Formula  Case  Functional  Remark  Result
α-cristobalite SiO2 cut along the (101) plane and hydroxylated to 4.9 Q³ Si–OH groups per nm²  etch step (*O)SiF3 + COF2(g) → *OCOF + SiF4(g) (COF2 breaking the last Si-O back bond; once the site has reacted with 2 HF), simulation cell of 1.63 nm²  r2SCAN+rVV10  charges from the smooth valence density  Bader charge of the reacting Si atom at the transition state 3.31 e; Bader charge of the reacting O atom at the transition state -1.46 e; Bader charge of the reacting C atom at the transition state 2.27 e; Bader charge of the reacting F atom at the transition state -0.67 e
a-Si3N4 surface bearing 4.3 NH2 groups and 4.3 NH groups per nm²  reaction C2H3O2* + H2 → AcOH + H* at a full inhibitor layer of acetic acid (bound by AcOH + NH2* → C2H3O2* + NH3; 4.3 per nm²), A = 1.16 nm² per cell  r2SCAN+rVV10  one patch of a glass that a learned potential made; the slab has a lower form  Bader charge of the reacting Si atom at the transition state 3.13 e